[ωB97X-D3(BJ)] the gas-phase abstraction InF3 + GeH3 → InF2 + GeH3F: Hirshfeld charge q(In) in the first product = 0.71 e, Ge-F bond length in the second product (bond formed by the reaction) = 1.75 angstrom, Mayer bond order of the second product's new germanium–fluorine bond = 0.92, net charge on Ge in the second product from Hirshfeld population analysis = 0.41 e